DFT results

formula	symmetry	system	method	remark	result
a 4-atom Cu cluster on bare NiAl(110)	-	lowest form found, unreacted with the surface	r2SCAN+rVV10	this method missed its lab check	energy per atom to break the cluster up completely into isolated adatoms on the surface 0.15 eV; energy to remove one atom from the cluster as an isolated adatom 0.29 eV; E/atom above the bulk metal 0.52 eV; cluster binding energy per atom with respect to atoms in vacuum (> 0 if bound) 3.62 eV; fragmentation energy, N → 2 + 2 atoms, both fragments adsorbed 0.39 eV
amorphous mixed oxide of indium, gallium and zinc in the atomic proportions 2:2:1	-	Ga atom (bonded to 5 O at 1.83 to 2.19 Å), pristine structure from quench run 4	HSE06 on r2SCAN geometries	such values missed their lab check; a learned potential made the glass; the sign means little, as η is near 1	⁷¹Ga quadrupole coupling constant (C_Q) -12.2 MHz
gas-phase dissociative electron attachment e⁻ + Mg(iPr-amd)2 → Mg(iPr-amd) + iPr-amd⁻	-	iPr-amd: N,N'-diisopropylacetamidinato	B2GP-PLYP-D3(BJ)//ωB97X-D3(BJ)	not checked against measurements	0 K thermochemical threshold energy 2.76 eV
Pt adatom on a free-standing h-BN monolayer with a 21.8° 5-7 grain boundary with N-N bonds	-	-	rev-vdW-DF2 on r2SCAN+rVV10 geometries	the same calculation in r2SCAN+rVV10 missed its lab check	maximum binding energy over all sites, relative to the free atom (positive = bound) 2.22 eV; relative energy of the permeation transition state (reference: isolated atom) -0.04 eV; energy of the lowest-energy site referenced to the adatom on the pristine sheet -0.44 eV; energy difference between the penetration transition state and an adatom on the pristine sheet, positive if the transition state is higher 1.74 eV
HF₂⁻ attack with Si–N bond breaking at the Si(OH)₂-NH site of a Si(OH)₂NH(SiH₂NH) ring cluster representing silicon nitride in aqueous medium	-	associative pathway, 3 additional explicit waters, etchant concentration 1 mol/L	DLPNO-CCSD(T)/CBS//B3LYP-D4 plus ωB97M-V/SMD solvation	this method missed its lab check	G(reactant complex) − G(separated reactants) at 25 °C 29.0 kJ mol⁻¹; relative Gibbs energy of TS1 (Si-F formation, 25 °C, separated reactants taken as zero) 47.4 kJ mol⁻¹; Gibbs free energy of the intermediate (adduct) relative to the separated reactants at 25 °C -69.0 kJ mol⁻¹; Gibbs free energy of TS2 (Si–N bond cleavage) relative to the separated reactants at 25 °C -51.4 kJ mol⁻¹; G_rel of the product complex (25 °C, reference: infinitely separated reactants) -110.3 kJ mol⁻¹
InGaZnO₄ in the amorphous state	-	In atom (neighbours O at 2.08, 2.08, 2.09, 2.12 and 2.28 Å; nearest metal Ga at 3.00 Å; 2.53 Å from the defect) at an O vacancy holding two H (charge +1; as two H on metals; the missing O was bonded to 3 In and 1 Zn; nearest metals Zn at 1.7 Å, In at 2.3 Å, In at 2.3 Å, In at 2.5 Å and Zn at 3.0 Å)	HSE06 on r2SCAN geometries	a learned potential made the glass; the structure isn't a minimum in HSE06; this form is never the stable one in HSE06	s-orbital spin population in the atom's PAW sphere -0.001 electrons; p-orbital spin population in the atom's PAW sphere 0.000 electrons; nd↑ − nd↓ in the atom's PAW sphere 0.001 electrons
tetragonal perovskite PbTiO₃	-	P replacing Ti (P(Ti))	r2SCAN with HSE06 band edges	this method missed its lab check	highest stable charge state 1 e; lowest thermodynamically stable charge state -1 e
Hf	P63/mmc	I2 stacking fault on (0001), under 3% tensile strain along the plane's normal, counting the work against that constant stress	PBEsol on r2SCAN geometries	not checked against measurements	fault energy per unit area 281 mJ/m²